First-principles data

At the HSE06@PBE level, cubic perovskite cesium calcium fluoride [Pm-3m, cubic] shows a theoretical smallest direct gap of 9.405 eV. According to DFT-LDA, Al6P5As [Pmm2] has a theoretical smallest direct gap of 1.311 eV. According to PBE+D4, InAl3N4 [P3m1, trigonal] (P = 6 GPa) has a theoretical smallest direct gap of 1.512 eV. According to HSE06 hybrid DFT, GeBiSbTe4 [R3m] (remark: doubtful: the step to a band edge, which was taken from another method's bands, may not hold here) has a theoretical smallest direct gap of 0.382 eV. Measurements on GeBiSbTe4 (trigonal, R-3m) find a band gap of 0.2 eV. According to TASK, GaAl2As3 [I-4m2, tetragonal] (lattice parameters set to GaAl2P3 values) has a theoretical smallest direct gap of 2.458 eV. At the HSE06@PBE level, SbSI (antimony sulfoiodide) [Pnma, orthorhombic] (under biaxial strain of +2% in the (001) plane) shows a theoretical smallest direct gap of 2.319 eV. Experimentally, unstrained SbSI (paraelectric, Pnma) has a smallest direct gap of 1.88 eV (along c, 298 K, E parallel to c, absorption edge). According to HSE06@PBE, P2Se3 (diphosphorus triselenide) [P21/c, monoclinic] has a theoretical smallest direct gap of 2.362 eV. According to DFT (PBEsol), CdZnSc4O8 [F-43m, cubic] has a theoretical smallest direct gap of 2.983 eV. According to HSE06@PBE, Sr3Hf2SnO9 [P-3m1] (+1.6% biaxial strain in the (0001) plane) has a theoretical smallest direct gap of 6.096 eV. At the HSEsol level, TiSiC2 [P63mc, hexagonal] (P = 12 GPa) shows a theoretical smallest direct gap of 1.553 eV. At the WC level, orthorhombic lanthanum tantalate (under biaxial strain of -2.4% in the (001) plane) shows a theoretical smallest direct gap of 3.697 eV. According to HSE03, Cs2NaAlH6 [Fm-3m, cubic] has a theoretical smallest direct gap of 3.563 eV. At the DFT (PBEsol) level, Cs2NaAuCl6 [I4/mmm, tetragonal] shows a theoretical smallest direct gap of 1.011 eV. According to DFT (PBE), KYS2 [R-3m] has a theoretical smallest direct gap of 3.041 eV. According to PBEsol+U, Li2PdO2 [Immm] has a theoretical smallest direct gap of 1.692 eV. According to PBE0, TiGeO4 [P-421m, tetragonal] (biaxially strained by -2.25% in the (001) plane, cell otherwise fixed) has a theoretical smallest direct gap of 4.030 eV. According to r2SCAN meta-GGA, Mg4GeSiO8 [P3m1, trigonal] (uniaxial [0001] strain of -0.8%) has a theoretical smallest direct gap of 4.803 eV. At the SCAN level, rutile SnO2 [P42/mnm] (+2% biaxial strain in the (001) plane, other dimensions held) shows a theoretical smallest direct gap of 0.916 eV. When unstrained SnO2 (P42/mnm) is measured, the band gap is 3.5 eV (approximate). At the B3PW91 level, Cd3HgS3Se [Pm, monoclinic] (uniaxial [001] strain of +1.5%) shows a theoretical smallest direct gap of 1.563 eV. According to DFT (PBEsol), TiO2 (titanium dioxide) [P6222, hexagonal] has a theoretical smallest direct gap of 3.545 eV. Measurements on TiO2 (anatase, I41/amd) find a smallest direct gap of 3.5 eV. According to PBE+D3(BJ), MgCd2ZnS4 [Cm, monoclinic] has a theoretical smallest direct gap of 1.720 eV. According to HSE06@PBE, a nanosheet of GeS (germanium monosulfide) (both in-plane lattice constants changed by +2%) has a theoretical smallest direct gap of 2.750 eV. According to RPBE, Cs3NbAl2C3 [P-62m, hexagonal] (shear strain of +4.5% between the [1-100] and [11-20] directions) (remark: doubtful: the gap is so narrow that the bands may be crossed or inverted) has a theoretical smallest direct gap of 0.295 eV. According to PBE+D3, MgO (magnesium oxide) (P = 6 GPa) has a theoretical smallest direct gap of 5.061 eV. Experiment gives MgO (magnesia, Fm-3m) at ambient pressure a band gap of 7.8 eV. At the GFN1-xTB (tight binding) level, GeSi9 [R3m] (-0.8% uniaxial strain along [0001]) shows a theoretical smallest direct gap of 1.067 eV. According to WC, La2O2Se (lanthanum oxyselenide) [P-3m1, trigonal] has a theoretical smallest direct gap of 2.474 eV. According to PBE+D4, AgInSeS [I212121, orthorhombic] (under biaxial strain of +1% in the (010) plane) (remark: doubtful: the gap is so narrow that the bands may be crossed or inverted) has a theoretical smallest direct gap of 0.088 eV. According to HSE06@PBE, SiH [P-3m1, trigonal] (biaxially strained by -3% in the (0001) plane, cell otherwise fixed) has a theoretical smallest direct gap of 2.988 eV. At the DFT-LDA level, MgZn7O8 [R3m, rhombohedral] (biaxially strained by -1.5% in the (10-10) plane, cell otherwise fixed) shows a theoretical smallest direct gap of 0.706 eV. At the HSE06@PBE level, PbCdSSe [R3m, rhombohedral] (P = 2 GPa) shows a theoretical smallest direct gap of 1.378 eV. According to rSCAN, InGa3As4 [Cm, monoclinic] (under biaxial strain of -0.8% in the (100) plane) has a theoretical smallest direct gap of 0.447 eV. Measurements on In0.25Ga0.75As (alloy, F-43m) find a band gap of 1.18 eV (film, strained on GaAs, optical measurement). At the HSE06@PBE level, cubic hafnium oxide [Fm-3m, cubic] shows a theoretical smallest direct gap of 5.643 eV. When HfO2 (phase not stated) is measured, the smallest direct gap is 5.9 eV.